Computed values

We ran r2SCAN+rVV10 with HSE06 band edges on P42/mnm RuO2(100) on P21/c Ca3WO6(010) (remark: this method failed a lab check: a barrier's change between two metals on one substrate) and found that its ΦBn is 1.73 eV and its ΦBp is 2.89 eV.
When Mo (111) [Im-3m] deposited on Mg4Nb2O9 (0001) [P-3c1] is calculated with r2SCAN+rVV10 with HSE06 band edges (remark: this method failed a lab check: a barrier's change between two metals on one substrate), the ΦBn is 0.806 eV and the ΦBp is 4.44 eV.
We ran r2SCAN with HSE06 band edges on CoSi2 on InGaAs2(110) (remark: this method failed a lab check: a barrier's change between two contacts on one III–V crystal; this method failed a lab check: a barrier's change between two nitrides or other such compounds on Si or Ge) and found that its ΦBn is -0.0762 eV and its ΦBp is 0.595 eV.
We ran r2SCAN with HSE06 band edges on the PtSi–Si (100) interface and found that its ΦBn is 0.830 eV and its ΦBp is 0.289 eV. When PtSi on Si is measured, the Schottky barrier for electrons is 0.87 eV (n-type by convention) and the Schottky barrier for holes is 0.25 eV ((001) face, laterally homogeneous, image-force corrected, I/V).
When HfTe3 (10-1) [P21/m] deposited on La2Zr2O7 (110) [Fd-3m] is calculated with r2SCAN+rVV10 with HSE06 band edges (remark: this method failed a lab check: a barrier's change between two metals on one substrate), the ΦBn is 1.77 eV and the ΦBp is 3.78 eV.
When Ni (001) deposited on La2O3 (0001) (A-type sesquioxide type) is calculated with r2SCAN+rVV10 with HSE06 band edges, the ΦBn is 1.77 eV.
When Fm-3m Au(110) on F-43m CuI(110) is calculated with r2SCAN+rVV10 with HSE06 band edges (remark: this method failed a lab check: a barrier's change between two metals on one substrate), the ΦBn is 2.01 eV and the ΦBp is 0.550 eV.
We ran r2SCAN+rVV10 with HSE06 band edges on Al (110) [Fm-3m] deposited on SnF4 (001) [I4/mmm], fit 2 (remark: this method failed a lab check: a barrier's change between two metals on one substrate) and found that its ΦBn is -0.244 eV and its ΦBp is 5.79 eV.
When P-6m2 MoP(10-10) on P42/mnm SnO2(100) is calculated with r2SCAN+rVV10 with HSE06 band edges (remark: this method failed a lab check: a barrier's change between two metals on one substrate), the ΦBn is -0.0409 eV and the ΦBp is 2.89 eV.
When ZrN (100) [Fm-3m] deposited on MgF2 (100) [P42/mnm] is calculated with r2SCAN+rVV10 with HSE06 band edges (remark: this method failed a lab check: a barrier's change between two metals on one substrate), the ΦBn is 1.49 eV and the ΦBp is 8.14 eV.
We ran r2SCAN+rVV10 with HSE06 band edges on single-layer InSe supported on Cu (100) (remark: this method failed a lab check: a barrier's change between two contacts, against spectra) and found that its ΦBn is 0.249 eV and its ΦBp is 2.16 eV.
When the Tl–In2AsP (001) interface is calculated with r2SCAN with HSE06 band edges (remark: this method failed a lab check: a barrier's change between two contacts on one III–V crystal; this method failed a lab check: a barrier's change between two nitrides or other such compounds on Si or Ge), the ΦBn is 0.138 eV and the ΦBp is 0.613 eV.